Calculated properties

Task: estimate the DFT (r2SCAN) result for B32 LiGa.
Answer: bulk modulus 51 GPa

Q: What does DFT (r2SCAN) give for W6Fe7 (space group R-3m)?
A: The bulk modulus is 218 GPa.

Task: estimate the DFT (r2SCAN) result for PbAu₃O₆ (space group C2/m, no. 12).
Answer: bulk modulus 80 GPa

Q: What does r2SCAN+rVV10 give for Hf₃Sb (space group I4̄, no. 82)?
A: The bulk modulus is 125 GPa.

Task: estimate the r2SCAN+rVV10 result for BaSiP2 (space group C2/c).
Answer: bulk modulus 39 GPa

Q: What does r2SCAN+rVV10 give for RbAlF4 (space group P4/mbm)?
A: The bulk modulus is 57 GPa.

Task: estimate the DFT (r2SCAN) result for KSnO₂ (space group P1̄, no. 2).
Answer: bulk modulus 33 GPa

Task: estimate the r2SCAN+rVV10 result for Nb₃Ni₂ (space group I4/mmm, no. 139).
Answer: bulk modulus 197 GPa

Q: What does DFT (r2SCAN) give for ScRuGe (space group P6̄2m, no. 189)?
A: The bulk modulus is 160 GPa.

Q: What does DFT (r2SCAN) give for Pr₂CuAg (space group P4/mmm, no. 123)?
A: The bulk modulus is 60 GPa.

Q: What does DFT (r2SCAN) give for Tl₂SnSb (space group P4mm, no. 99)?
A: The bulk modulus is 28 GPa.

Task: estimate the r2SCAN+rVV10 result for MoRe₂Se₄ (space group P1, no. 1).
Answer: bulk modulus 58 GPa

Q: What does DFT (r2SCAN) give for RuAs (space group Pnma)?
A: The bulk modulus is 188 GPa.

Task: estimate the DFT (r2SCAN) result for CaPdBi (space group Pnma, no. 62).
Answer: bulk modulus 66 GPa

Task: estimate the r2SCAN+rVV10 result for PbS₃ (space group P2₁/m, no. 11).
Answer: bulk modulus 20 GPa

Q: What does DFT (r2SCAN) give for NaCu9Ge4 (space group I4/mcm)?
A: The bulk modulus is 114 GPa.